| formula | case | theory | remark | formation energy with Fermi level at valence band top (charge +1) [eV] | formation energy with Fermi level at valence band top (charge 0) [eV] | formation energy with Fermi level at valence band top (charge -1) [eV] |
|---|---|---|---|---|---|---|
| thortveitite-type scandium pyrogermanate | $\mathrm{Ge_{Sc}}$, in the growth regime where the defect forms most readily | r2SCAN with HSE06 band edges | The perfect crystal gains by a distortion that a defect or a carrier set off in another calculation, so it is probably unstable at 0 K, and these numbers are for the undistorted form | -2.82 | 1.99 | 5.29 |